Calculated properties

## In4AlN5 (space group I-4m2)
PET-OMat-S (machine-learned potential) results
bulk modulus: 130 GPa

## RhLiF$_4$ (space group Cmmm, orthorhombic), -1.2% uniaxial strain along [010]
r²SCAN results
volume: 11.0 Å³/atom

## Ga$_2$Al$_2$P$_3$Bi (space group P3m1, trigonal)
GGA-PBEsol results
volume: 22.7 Å³/atom

## Fe$_2$Pb$_2$OS$_2$F$_2$ (space group I4/mmm, tetragonal)
optB88-vdW results
magnetic moment: 0.86 μB/atom

## YCoH6 (space group R-3m)
vdW-DF2 results
hole mass (harmonic mean over directions): 0.445 m_e
shear modulus (Hill average): 44.92 GPa
Young's modulus (Hill average): 112.6 GPa
elastic constant C11: 158.6 GPa
elastic constant C12: 45.96 GPa

## CuRhTe$_4$ (space group P2/m, monoclinic)
SevenNet-l3i5 (machine-learned potential) results
remark: without LO-TO splitting
highest zone-center phonon: 187 cm-1

## ScAgS2 (space group P-421m), on the lattice of ScAgSe2
TM results
calculated smallest direct gap: 0.993 eV

## Al$_2$Ga$_4$As$_5$Sb (space group P3m1, trigonal)
r²SCAN results
remark: doubtful
lattice thermal conductivity along the c axis at 300 K: 18.93 W/(m K)

## ZnPd$_2$Au (space group P4/mmm, tetragonal)
rMS-RPBEl results
formation energy: -0.34 eV/atom

## TaRuO$_4$ (space group I4$_1$md, tetragonal)
OFR2 results
density of states within about 0.4 eV of the Fermi level: 0.346 states/eV per atom
spin polarisation near the Fermi level: -7.58 %
largest spin moment on one atom: 0.708 μB

## MgCu2SiSe4 (space group Pmn21), +2.4% uniaxial strain along [010], other dimensions held
HSE06 results
calculated band gap: 2.02 eV

## Cu2CdSiSe2Te2 (space group Fmm2)
GGA-PBEsol results
bulk modulus: 62 GPa

## ZrLi$_2$K$_2$Se$_4$ (space group C222, orthorhombic)
r2SCAN+D3(BJ)-ATM results
hole mass (harmonic mean over directions): 0.934 m_e

## Ba2LiCu (space group P4/mmm)
LDA results
formation energy: 0.07 eV/atom

## GaMg$_2$Zr (space group I4/mmm, tetragonal)
GGA-PBEsol results
lowest optical phonon at the zone centre (negative if imaginary): 107.4 cm⁻¹

## HfTaC2 (space group Pmmn)
WC results
density of states within about 0.2 eV of the Fermi level: 0.273 states/eV per atom

## ordered Cd$_{0.75}$Hg$_{0.25}$Te (space group Amm2, orthorhombic)
r²SCAN results
calculated band gap: 0.74 eV
observed: Cd0.75Hg0.25Te (alloy, F-43m): optical gap = 1.03 eV (film, electrodeposited, annealed at 300 C, optical absorption)

## Nb$_3$S$_2$ (space group I4/mmm, tetragonal)
BEEF-vdW results
volume: 18.3 Å³/atom

## Mg$_4$KSb$_3$ (space group P4/mmm, tetragonal)
LDA results
hole mass (harmonic mean over directions): 0.409 m_e
elastic constant C11: 66.45 GPa
elastic constant C12: 12.68 GPa
elastic constant C13: 11.82 GPa
elastic constant C33: 44.10 GPa

## β-cristobalite SiO$_2$ (space group I$\bar{4}$2d, tetragonal)
PET-OMAD-S (machine-learned potential) results
bulk modulus: 22 GPa
observed: SiO2 (amorphous): bulk modulus = 36 GPa (adiabatic)

## cubic Al$_3$Ti, +4.5% shear strain between [110] and [001]
PET-MAD-S 1.6 (machine-learned potential) results
energy relative to the unstrained cell: 7.367 meV/atom
shear stress: 3.359 GPa

## Au2Al (space group Cmc21)
r²SCAN results
resistivity at 300 K: 12.7 μΩ cm
observed: Au2Al (phase not stated): resistivity = 13.1 μΩ cm

## Ca4H6BrCl (space group C2/m), +1.5% biaxial strain in the (010) plane
DD-RSH-CAM results
calculated smallest direct gap: 3.600 eV

## PbSn$_8$Si (space group I$\bar{4}$, tetragonal)
r2SCAN+SOC results
volume: 34.0 Å³/atom